Computed values

[r²SCAN-D4//PBE0-D3(BJ)] gaseous NiCl2(AsH3): triplet → BS singlet spin-state energy ΔE = 30.0 kJ mol⁻¹
[RPBE] B2 IrAl (remark: not checked against measurements): electron-phonon coupling strength λ = 0.104, transport electron-phonon coupling constant λ_tr = 0.0714, ω_log = 14.7 meV
[rev-vdW-DF2] one H-for-Al substitution 4.0 Å deep in Al3Ta(110) with Al termination, H sits at the side of the vacancy, whose formation is included (remark: this method missed its lab check on pure metals): substitution energy (H taken from gaseous ½ H2, Al returned to solid Al) = 1.74 eV
[r²SCAN+rVV10] Mo(CO)6 adsorbate on the clean (110) surface of tungsten, adsorbed without dissociation, 0.88/nm² (remark: at best metastable, as a reacted form is lower in r2SCAN+rVV10): surface deformation energy = 0.77 eV, adsorbate contribution to the deformation energy = 6.33 eV, ΔE_int of the deformed adsorbate and slab = -12.25 eV, nonlocal vdW term of the adsorption energy = -1.08 eV
[r²SCAN+rVV10] one Bi atom on suspended single-layer 1H-MoS2 containing one Mo vacancy (remark: this method missed its lab check): binding energy at the global-minimum site with respect to the free atom, positive if bound = 3.65 eV, transition-state energy for penetration relative to the free atom = -1.78 eV, energy relative to bulk Bi at its deepest site = -1.10 eV, saddle-point energy for Bi permeation through the sheet, relative to bulk Bi = 0.76 eV, most favourable site energy, adatom on the perfect sheet taken as zero = -3.32 eV, transition-state energy of through-layer migration, adatom on the pristine layer as reference = -1.46 eV
[ωB97X-D3(BJ)] gas-phase ligand exchange SiCl4 + Al(N(CH3)2)3 → SiCl3N(CH3)2 + Al(N(CH3)2)2Cl: activation entropy at 298 K and 1 bar relative to the separated reactants on the singlet surface = -176.8 J/(mol K), zero-point energy of the singlet transition state relative to the separated reactants = 3.7 kJ mol⁻¹
[r²SCAN+rVV10] low-cristobalite SiO2(101) with 4.9 single silanol groups per square nanometre, reaction O-H* + B(OEt)3 → O-B(OEt)2* + EtOH (first ligand exchange), surface cell area 1.63 nm² (remark: this method missed its lab check on barriers; a higher saddle may lie on the way): activation barrier from the adsorbed state = 0.99 eV, relative energy of the transition state (zero = separated reactants) = -0.10 eV, energy barrier of the reverse surface reaction, from adsorbed products = 0.91 eV, energetic span of the reaction path, desorption included (largest rise from any state to a later one) = 0.99 eV
[HSE06 on r²SCAN geometries] non-crystalline In–Ga–Zn oxide with [In]:[Ga]:[Zn] = 2:3:1, O atom (bonded to 3 Ga; 2.63 Å from the defect) at an O vacancy holding two H (charge 0; as two H on metals; the missing O was bonded to 1 In and 2 Ga; nearest metals Ga at 1.8 Å, In at 2.1 Å, Ga at 2.5 Å, Zn at 3.3 Å and Ga at 3.4 Å) (remark: such values missed their lab check; a learned potential made the glass): ¹⁷O QCC (C_Q) = 4.49 MHz
[RPBE] nickel monoaluminide (NiAl) (space group Pm-3m), pure shear stress on the (123) plane in the [-1-11] direction: shear stress based on instantaneous area at a shear strain γ of 42% = 7.28 GPa, shear stress based on instantaneous area at a shear strain γ of 45.5% = 7.07 GPa
[transition-state theory on optB88-vdW//r²SCAN+rVV10 (no better than guessing on published processes)] Mo(110) (bare) versus the hydroxylated monoclinic ZrO2(-111) surface (4.5 bridging OH groups per nm²), initial uptake of MoO2Cl2 after the inhibitor 3-hexyne (100 Pa; a full layer wherever it stays), at 10 Pa precursor (remark: r2SCAN+rVV10 missed its lab check on sticking probabilities; first steps on ideal surfaces, not a film's selectivity; this approach missed its lab check on selectivity; uptake on Mo(110) is rough; uptake on ZrO2 is rough): log10[uptake rate on Mo(110) / uptake rate on ZrO2] at 250 °C = -5.3, log10[uptake rate on Mo(110) / uptake rate on ZrO2] at 400 °C = -5.2, log10[uptake rate on Mo(110) / uptake rate on ZrO2] at 550 °C = -5.2
[HSE06-D3(BJ)//r²SCAN+rVV10] fluorinated β-Ga2O3(010), with 2.9 terminal F and 8.7 bridging F per nm², etch step *GaF3 + HCl(g) → *GaF3-Cl + H (on 1 O) (HCl splitting its H-Cl bond), 1.37 nm² cell (remark: not checked against measurements; other bonds change too; the product isn't quite the equation's; the surface is metastable, as it has a lower form): energy of the product state with respect to the non-interacting reactants = -0.95 eV
[dielectric-dependent r²SCAN hybrid on r²SCAN geometries] AlN (space group P63mc), basal 30° Shockley partial, Burgers vector 1/3⟨1-100⟩, line along ⟨11-20⟩, glide plane (0001), core structure: Al core: glide set, with its core atoms paired along the line; N core: glide set, unreconstructed, dipole array with cores 14 Å apart (remark: the same calculation in HSE06 missed its lab check; the cell has little or no gap, so it may not be converged): HOMO position above bulk E_v, both cores considered, bulk bandgap 6.64 eV = 2.01 eV, E_LUMO − E_VBM(bulk), lowest over both cores (bulk E_g = 6.64 eV) = 3.33 eV
[r²SCAN+rVV10] ordinary bond between two As atoms in the near-interface region of Al2O3 on (001)-oriented, As-terminated In0.5Ga0.5As, 1.2 Å into the In0.5Ga0.5As from interface 1, the upper As-terminated (001) face of In0.5Ga0.5As against Al2O3, total charge 0, reaction: among the atoms of As-As + H2, a step that breaks As-As and H-H and forms As-H and As-H (remark: one path at one site in one model; not checked against measurements): total-energy change from initial to final state = 0.34 eV
[HSE] Si2N2O (space group Cmc21), As migration by the interstitial mechanism, path: the lowest for long-range travel along one line, charge -1 (remark: a rival form or path lies close; not checked against measurements): minimum eigenvalue of ΔP_ij = P_ij(saddle) − ⟨P_ij(ground state)⟩, averaged over orientations, P being the elastic dipole tensor (positive for expansion) = -0.3 eV, middle eigenvalue of ΔP = P_saddle − ⟨P_ground state⟩, with ⟨ ⟩ the average over orientations (positive for lattice expansion) = 6.1 eV, maximum eigenvalue of the elastic dipole difference P_saddle − ⟨P_gs⟩, with ⟨ ⟩ the average over orientations (positive = expansive) = 19.2 eV
[r²SCAN+rVV10 with PBEsol's Born charges and ε∞] anatase polymorph of TiO2 with 1 O-site vacancy and substitution of 2 Ti by Gd per 8 formula units, most stable ordering identified (P1), optimized at zero stress, undistorted anatase axes labeled so that a ≤ b, single-domain state at 0 K and fixed strain (remark: this method missed its lab check; the anatase cell is probably only metastable; the anatase cell is partly reconstructed): min. principal dielectric constant (static) = 20.9, intermediate principal static relative permittivity = 25.5, largest principal static dielectric constant = 29.5
[transition-state theory on optB88-vdW//r²SCAN+rVV10] clean TiN(100), tricarbonyl(2,3-dimethylbutadiene)ruthenium adsorbed on a full inhibitor layer of acetic acid (bound by AcOH → C2H3O2* + ½ H2; 5.6 per nm²), less one molecule per cell,, 1.78 nm² surface unit cell (remark: not checked against measurements; with estimated vibrations): Arrhenius desorption activation energy of the intact molecule at 250 °C = 1.33 eV, log10 of the rate constant for non-dissociative desorption in s⁻¹ at 150 °C = 4.4, log10 of the rate constant for non-dissociative desorption in s⁻¹ at 250 °C = 7.4, log10 of the rate constant for non-dissociative desorption in s⁻¹ at 350 °C = 9.5
[PBEsol on HSE06 geometries] baddeleyite-type hafnia, titanium–vacancy defect pair (Ti_Hf–Vac_O), charge -2, spin 1, on the O site with 4 Hf at a mean 2.20 Å, about C1 symmetry, nucleus: Hf with 7 O at 2.07 to 2.26 Å, 3.39 Å from the atom with the most spin: atomic spin population (Voronoi partitioning) = 0.026 electrons
[RPBE//r²SCAN+rVV10] (110) surface of silicon with every outermost atom terminated by a single hydrogen atom, etch step (*Si)(*SiH)SiH2 + H(g) → (*Si)SiH3 + *SiH• (H• breaking the Si-Si chain bond; once the site has reacted with 1 H2), 1.25 nm² supercell (remark: not checked against measurements; other bonds change too): energy of the product state with respect to the non-interacting reactants = -0.76 eV
[ωB97M-V//ωB97X-D3(BJ)] gas-phase dissociative electron attachment e⁻ + Zr(SiH3)(OMe)3 → Zr(OMe)3 + SiH3⁻ (remark: not checked against measurements): thermodynamic threshold energy at 0 K = 1.24 eV
[r²SCAN on HSE06 geometries] zircon-type ZrSiO4, zirconium vacancy defect (Vac_Zr), charge +1, spin 1/2, about C1 symmetry, nucleus: Zr with 8 O at 2.09 to 2.30 Å, 4.21 Å from the atom with the most spin (remark: the state is in doubt): ⁹¹Zr quadrupole coupling constant C_Q = -27.1 MHz, atomic spin population (Voronoi partitioning) = 0.000 electrons
[HSE06-D3(BJ)//r²SCAN+rVV10] H-terminated Si(001)-(2×1) with a subsurface P neighbour (one atom, just below the reaction site), reaction H* + H* → H2(g) (recombinative desorption) at the two atoms of one dimer (Si-H and Si-H), surface cell area 2.36 nm² (remark: not checked against measurements; its electronic state is in doubt): reaction energy with products at infinite separation = 1.26 eV, reaction energy with products still adsorbed = 1.19 eV
[HSE] diamond (carbon), substitutional aluminum impurity (Al_C), lowest-energy structure taken separately for each charge: change in defect formation energy at -1.5% volumetric strain under hydrostatic deformation, charge state -1, Fermi level at the VBM = 450 meV, change in defect formation energy at +1.5% volumetric strain under hydrostatic deformation, charge state -1, Fermi level at the VBM = -442 meV, E_f(ε) − E_f(0) for charge state q = -1 with E_F at the VBM, biaxial strain ε = -2% in the (001) plane, most favorable orientation = 904 meV, E_f(ε) − E_f(0) for charge state q = -1 with E_F at the VBM, biaxial strain ε = +2% in the (001) plane, most favorable orientation = -1296 meV, ΔE_form (-1% strain, uniaxial stress ∥ [110], q = -1, E_F at VBM, most stable orientation) = 206 meV, ΔE_form (+1% strain, uniaxial stress ∥ [110], q = -1, E_F at VBM, most stable orientation) = -322 meV
[PBE0-D3(BJ)] the gas-phase reaction Ga(OEt)3 + NH3 → Ga(NH2)(OEt)2 + EtOH: imaginary frequency of the transition state (absolute value) = 1117 cm^-1, interatomic distance between nitrogen and hydrogen in the transition state, for the bond that breaks = 1.337 Å, interatomic distance between gallium and oxygen in the transition state, for the bond that breaks = 1.987 Å, d(O-H) of the forming bond in the transition state = 1.187 Å, d(Ga-N) of the forming bond in the transition state = 1.952 Å
[r²SCAN+rVV10//rev-vdW-DF2] step in which adsorbed CHCHO and adsorbed O react to give adsorbed CCHO and adsorbed OH on Mo(321) (remark: not checked against measurements): reaction energy E_rxn, non-interacting separate adsorbates = 0.06 eV
[PBEsol on rescaled r²SCAN geometries] scandium trialuminide (Al3Sc) (space group Pm-3m), suspended (100)-oriented film, 1.02 nm in thickness,, 5 atomic layers, Al-terminated on both sides, ordered F adlayer of 6 atoms/nm² on the top surface, T = 300 K, transport along [011] (remark: not checked against measurements): width-normalized ballistic conductance at ΔE_F = -0.2 eV = 5.72 G₀/nm, width-normalized ballistic conductance at ΔE_F = -0.1 eV = 5.27 G₀/nm, width-normalized ballistic conductance at ΔE_F = +0.1 eV = 4.64 G₀/nm, width-normalized ballistic conductance at ΔE_F = +0.2 eV = 5.87 G₀/nm
[r²SCAN] MgO (space group Fm-3m), In on Mg's site, charge +1: In-O bond length (6 nearest O atoms) = 2.14 Å, In–O stretching force constant for the 6 nearest O neighbors = 6.7 eV/Å²
[r²SCAN-D4//ωB97X-D3(BJ)] the gas-phase dissociative ionization e⁻ + TeHBr → TeH + Br⁺ + 2 e⁻ (remark: not checked against measurements): thermodynamic threshold energy at 0 K = 13.89 eV
[r²SCAN+rVV10] β-Si3N4(0001) surface with 6.0 NH2/nm² and 6.0 NH/nm², reaction N-H* + MoF6 → N-MoF5* + HF (first ligand exchange), surface cell area 1.50 nm²: R(Mo-N) in the transition-state geometry, new bond = 1.98 Å, TS bond length of the N–H bond that is cleaved = 1.34 Å, TS bond length of the Mo–F bond that is cleaved = 2.42 Å, lower bound on the size of the imaginary frequency along the reaction coordinate at the TS = 495 cm^-1
[r²SCAN + SOC + Boltzmann transport with a constant mean free path] LaMg3 (space group Fm-3m), r2SCAN structure (remark: not checked against measurements): orbital contribution to the transverse MR ratio (3-axis avg., B·λ = 100 T·nm) = 0.45 %, orbital contribution to the transverse MR ratio (3-axis avg., B·λ = 1000 T·nm) = 22 %, orbital LMR at B × MFP = 100 T nm (mean of three axes) = 0.50 %, orbital LMR at B × MFP = 1000 T nm (mean of three axes) = 24 %
[r²SCAN] GaAs (space group F-43m) doped with 8.1×10²⁰ cm⁻³ Mg occupying 3.7% of the Ga sublattice, neutral dopants arranged periodically, fixed undoped r2SCAN cell, without spin-orbit interaction (remark: the same calculation in HSE06 missed its lab check): increase in the optical gap ΔE_g,opt = 0.456 eV, m*_h,opt = 0.439 mₑ, bare plasma frequency ω_p = 1.60 eV
[r²SCAN-D4/SMD//B3LYP-D4] HF-induced Hf–O bond scission in HfF3-OSi(OH)3 (a cluster representing hafnium silicate) in water, microsolvated by 3 extra waters, 1 mol/L etchant, metal binds the entering ligand first (remark: this method missed its lab check; in ωB97M-V/SMD it lies below a neighboring minimum, so is no barrier from that side; includes the metal's uptake of water; the metal may hold too few waters; forms with a further bridge, which can be much lower, were left out): Gibbs free energy of the second transition state (H transfer) relative to the separated reactants at 25 °C = -48.1 kJ mol⁻¹, TS3 free energy referenced to the free reactants (H transfer, 25 °C) = -89.3 kJ mol⁻¹
[r²SCAN] non-crystalline In–Ga–Zn oxide with [In]:[Ga]:[Zn] = 1:2:1, H atom (neighbours Ga at 1.58 Å (which has 3 O); nearest O at 2.69 and 2.72 Å) at an O vacancy holding one H (charge 0; as H on metal; the missing O was bonded to 3 In and 1 Ga; nearest metals Ga at 2.2 Å, In at 2.4 Å, In at 2.5 Å, In at 2.6 Å and Zn at 3.1 Å) (remark: not checked against measurements; a learned potential made the glass; it may ionize in a larger cell; this form is never the stable one in HSE06): A_iso(¹H) = 20.6 MHz, ¹H hyperfine coupling tensor principal component (smallest in magnitude) = 17.9 MHz, ¹H HFCC (intermediate-magnitude principal component) = 18.5 MHz, principal ¹H hyperfine coupling constant of greatest magnitude = 25.4 MHz